First-principles data

orthorhombic WPdSi [Pnma, no. 62] | PBEsol (remark: without LO-TO splitting) | top zone-centre optical mode: 423 cm^-1
tetragonal PtAgIr₆ [P4/mmm, no. 123] | HSE06 | density of states N(E) averaged over approximately EF ± 0.2 eV: 1.026 states/eV per atom
cubic BeZn₃S₄ [P-43m, no. 215] | HSEsol | me*: 0.26 m_0
hexagonal Hf₆Bi₂As [P-62m, no. 189], in the Hf₆Sb₂As lattice | r2SCAN | bulk modulus B: 141 GPa
orthorhombic KAlO₂ [Pbca, no. 61] | r2SCAN | static εr: 8
tetragonal SrB₂S₄ [I4/m, no. 87] | PBEsol (remark: without LO-TO splitting) | top zone-centre optical mode: 780 cm^-1
CoNiGa2 [P4mm] | vdW-DF | density of states N(E) averaged over approximately EF ± 0.4 eV: 0.526 states/eV per atom
orthorhombic I | r²SCAN+D3(BJ) | me*: 1.37 m_0